Simulation summary

formula & space group & theory & K$_{0}$ [GPa] \\
\hline
Co13Ni2 & P-1 & DFT (r2SCAN) & 205 \\